Computed values

Calculations on arsenic-site sulfur adjacent to the hydrogen interstitial (S_As–H_i) in gallium arsenide (charge +1, spin 1/2, about C3v symmetry, nucleus: As with 4 Ga at 2.42 to 2.46 Å, 3.64 Å from the atom with the most spin, mean of 3 alike) with HSE06 (remark: this charge is never the stable one; the isotropic part lacks core polarization; in a test radical the isotropic part was over 25% off the all-electron value) yield a smallest-magnitude principal value of the ⁷⁵As hyperfine tensor of 9.57 MHz, a principal HFCC A(⁷⁵As), intermediate in magnitude of 9.97 MHz and a largest-magnitude principal value of the ⁷⁵As hyperfine tensor of 12.5 MHz.